Calculated properties

Crystal & Case & Functional & Remark & Thermochemical threshold E$_{th}$(0 K) [eV] \\
\hline
gas-phase dissociative ionization e⁻ + Zr(NH2)2(NMe2)2 → Zr(NH2)(NMe2)2⁺ + NH2 + 2 e⁻ & - & PBE0-D3(BJ)//ωB97X-D3(BJ) & not checked against measurements & 9.42 \\
gas-phase ion-pair formation e⁻ + CuCp(C2H4) → CuCp⁻ + C2H4⁺ + e⁻ & - & PBE0-D3(BJ)//ωB97X-D3(BJ) & not checked against measurements; a structure keeps a stray imaginary mode & 11.17 \\
gas-phase ion-pair formation e⁻ + CdMe2 → CdMe⁺ + CH3⁻ + e⁻ & - & PBE0-D3(BJ)//ωB97X-D3(BJ) & not checked against measurements & 9.72 \\
gas-phase dissociative ionization e⁻ + BMe(NH2)2 → B(NH2)2 + CH3⁺ + 2 e⁻ & - & B2GP-PLYP-D3(BJ)//ωB97X-D3(BJ) & not checked against measurements & 14.16 \\
gas-phase EI fragmentation C$_2$H$_5$I + e⁻ → [CH$_3$CHI]⁺ + H + 2e⁻ & parent molecule: iodoethane & PBE0-D3(BJ)//ωB97X-D3(BJ) & - & 11.69 \\
the gas-phase dissociative electron attachment e⁻ + Ir(allyl)(CO) → Ir(CO) + allyl⁻ & - & CCSD(T)//ωB97X-D3(BJ) & not checked against measurements & 2.55 \\
the gas-phase dissociative electron attachment e⁻ + CClBrI → CBrI⁻ + Cl & - & CCSD(T)//ωB97X-D3(BJ) & not checked against measurements & 0.86 \\
gas-phase DEA reaction GeF$_2$Cl$_2$ + e⁻ → GeFCl$_2$ + F⁻ & - & B2GP-PLYP-D3(BJ)//ωB97X-D3(BJ) & not checked against measurements & 1.81 \\
the gas-phase dissociative electron attachment e⁻ + BH2(OMe) → BH2 + OCH3⁻ & - & r2SCAN-D4//ωB97X-D3(BJ) & not checked against measurements & 4.29 \\
dissociative electron attachment to gas-phase MoH$_2$Cl yielding MoHCl⁻ + H & - & r2SCAN-D4//ωB97X-D3(BJ) & not checked against measurements & 0.73 \\
gas-phase dissociative electron attachment e⁻ + Mg(OMe) → Mg + OCH3⁻ & - & PBE0-D3(BJ)//ωB97X-D3(BJ) & not checked against measurements & 1.01 \\
gas-phase ion-pair dissociation e⁻ + CI$_3$ → CI$_2$⁺ + I⁻ + e⁻ & - & B2GP-PLYP-D3(BJ)//ωB97X-D3(BJ) & not checked against measurements & 7.08 \\
dissociative electron attachment to gas-phase PF$_5$ yielding PF$_4$⁻ + F & - & r2SCAN-D4//ωB97X-D3(BJ) & not checked against measurements & 2.66 \\
gas-phase dissociative ionization e⁻ + SnMe3(OSiMe3) → SnMe3 + OSiMe3⁺ (rearranged) + 2 e⁻ & - & r2SCAN-D4//ωB97X-D3(BJ) & not checked against measurements & 10.25 \\
gas-phase dissociative ionization e⁻ + HfMe2 → HfMe + CH3⁺ + 2 e⁻ & - & B2GP-PLYP-D3(BJ)//ωB97X-D3(BJ) & not checked against measurements; the spin-orbit correction may lower a closed shell slightly too much & 12.80 \\
the gas-phase ion-pair formation e⁻ + MoO2MeCl → MoO2Cl⁻ + CH3⁺ + e⁻ & - & CCSD(T)//ωB97X-D3(BJ) & not checked against measurements; some of this molecule's thresholds have a large triples correction; a ground state's spin is unsure & 10.37 \\
gas-phase dissociative electron attachment e⁻ + Ta(OMe)4 → Ta(OMe)3 + OCH3⁻ & - & PBE0-D3(BJ)//ωB97X-D3(BJ) & not checked against measurements & 2.40 \\
gas-phase ion-pair formation e⁻ + SiMe(OH) → SiMe⁺ + OH⁻ + e⁻ & - & B2GP-PLYP-D3(BJ)//ωB97X-D3(BJ) & not checked against measurements & 10.41 \\
gas-phase electron-impact dissociative ionization e + Fe(CO)$_3$(OH$_2$) → Fe(CO)$_2$(OH$_2$)⁺ + CO + 2e & - & r2SCAN-D4//ωB97X-D3(BJ) & not checked against measurements & 8.38 \\
gas-phase dissociative ionization e⁻ + Te(OH)(OMe) → Te(OMe)⁺ + OH + 2 e⁻ & - & CCSD(T)//ωB97X-D3(BJ) & not checked against measurements & 11.21 \\
the gas-phase dissociative ionization e⁻ + CF3SH → CF2SH⁺ + F + 2 e⁻ & parent molecule: trifluoromethanethiol & B2GP-PLYP-D3(BJ)//ωB97X-D3(BJ) & not checked against measurements & 12.65 \\
the gas-phase dissociative electron attachment e⁻ + ZrCp(NH2) → Zr(NH2) + Cp⁻ & - & B2GP-PLYP-D3(BJ)//ωB97X-D3(BJ) & not checked against measurements; a ground state's spin is unsure; spin-contaminated & 2.86 \\
gas-phase dissociative electron attachment e⁻ + AsH2(NHtBu) → AsH(NHtBu) + H⁻ & - & ωB97M-V//ωB97X-D3(BJ) & not checked against measurements & 2.07 \\
gas-phase dissociative ionization e⁻ + isoprene → CH3C(CH2)CHCH + H⁺ + 2 e⁻ & parent molecule: 2-methyl-1,3-butadiene & r2SCAN-D4//ωB97X-D3(BJ) & - & 18.10 \\